Simulation summary

reaction 19 Mo2N(s) + MoH2Cp2(g) → 10 Mo2C(s) + 19 MoN(s) + 6 H2(g); optB88-vdW//rev-vdW-DF2 (remark: this method missed its lab check, putting depositions too far uphill); electronic energy of reaction -7.01 eV; Gibbs reaction energy at 200 °C, all gases at 1 bar each -9.84 eV; Gibbs reaction energy at 300 °C, all gases at 1 bar each -10.17 eV; Gibbs reaction energy at 400 °C, all gases at 1 bar each -10.50 eV
reaction ScCp3(g) + 63/5 Al(CH3)2Cl(g) → Al3Sc(s) + 33/10 AlCp(g) + 63/10 Al(CH3)Cl2(g) + 3/2 H2(g) + 87/5 CH3(g); rev-vdW-DF2 (remark: this method missed its lab check, putting depositions too far uphill); electronic energy of reaction 36.90 eV; Gibbs reaction energy at 200 °C, all gases at 1 bar each 26.02 eV; Gibbs reaction energy at 300 °C, all gases at 1 bar each 24.15 eV; Gibbs reaction energy at 400 °C, all gases at 1 bar each 22.30 eV
reaction 1/2 [CoCl2]2(g) + 1/2 Si2H6(g) → Co(s) + SiCl2(g) + 3/2 H2(g); rev-vdW-DF2 (remark: this method missed its lab check, putting depositions too far uphill); electronic energy of reaction -0.97 eV; Gibbs reaction energy at 200 °C, all gases at 1 bar each -1.82 eV; Gibbs reaction energy at 300 °C, all gases at 1 bar each -1.97 eV; Gibbs reaction energy at 400 °C, all gases at 1 bar each -2.13 eV
the reaction 2 WOF4(g) + 3/4 Si2H6(g) → W(s) + WO2F2(g) + 3/2 SiF4(g) + 9/4 H2(g); optB88-vdW//rev-vdW-DF2 (remark: this method missed its lab check, putting depositions too far uphill); electronic energy of reaction -4.27 eV; Gibbs reaction energy at 200 °C, all gases at 1 bar each -5.28 eV; Gibbs reaction energy at 300 °C, all gases at 1 bar each -5.47 eV; Gibbs reaction energy at 400 °C, all gases at 1 bar each -5.67 eV
reaction Co(iPr-amd)2(g) + 2 SiH4(g) → CoSi2(s) + 2 HiPr-amd(g) + 3 H2(g), HiPr-amd: N,N'-diisopropylacetamidine, iPr-amd: N,N'-diisopropylacetamidinate; optB88-vdW//rev-vdW-DF2 (remark: this method missed its lab check, putting depositions too far uphill); electronic energy of reaction -3.09 eV; Gibbs reaction energy at 200 °C, all gases at 1 bar each -4.25 eV; Gibbs reaction energy at 300 °C, all gases at 1 bar each -4.50 eV; Gibbs reaction energy at 400 °C, all gases at 1 bar each -4.76 eV
reaction Cu(hfac)(vtms)(g) + 11/2 H2O2(g) → Cu(s) + vtms(g) + 5 CO2(g) + 3 H2O(g) + 6 HF(g), hfac: hexafluoroacetylacetonate, vtms: vinyltrimethylsilane, SiC5H12; RPBE//rev-vdW-DF2 (remark: this method missed its lab check, putting depositions too far uphill); electronic energy of reaction -20.55 eV; Gibbs reaction energy at 200 °C, all gases at 1 bar each -26.74 eV; Gibbs reaction energy at 300 °C, all gases at 1 bar each -27.94 eV; Gibbs reaction energy at 400 °C, all gases at 1 bar each -29.14 eV
reaction 5 Mo(N(CH3)2)4(g) + 3 SiH4(g) → Mo5Si3(s) + 16 HN(CH3)2(g) + 4 CH3NCH2(g); rev-vdW-DF2 (remark: this method missed its lab check, putting depositions too far uphill); electronic energy of reaction -6.97 eV; Gibbs reaction energy at 200 °C, all gases at 1 bar each -15.14 eV; Gibbs reaction energy at 300 °C, all gases at 1 bar each -16.97 eV; Gibbs reaction energy at 400 °C, all gases at 1 bar each -18.77 eV
reaction 5 ZrCp2Cl2(g) + Si2Cl6(g) → ZrSi2(s) + 4 ZrCl4(g) + 25 C2H2(g); optB88-vdW//rev-vdW-DF2 (remark: this method missed its lab check, putting depositions too far uphill); electronic energy of reaction 58.87 eV; Gibbs reaction energy at 200 °C, all gases at 1 bar each 37.32 eV; Gibbs reaction energy at 300 °C, all gases at 1 bar each 33.36 eV; Gibbs reaction energy at 400 °C, all gases at 1 bar each 29.37 eV